Computed values

Q: What does optB88-vdW on rev-vdW-DF2 geometries give for an ordered monolayer of the phosphonic acid C8H19O3P (R-PO(OH)2 → RPO3* + H2, R = octyl) on bare Cu(100) surface (molecules packed at 3.94 per nm², 1 to a cell) (remark: this kind of calculation missed its lab check; such changes were mostly too negative; noisy by about 0.05 eV)?
A: The work function shift relative to the uncoated surface is 0.00 eV.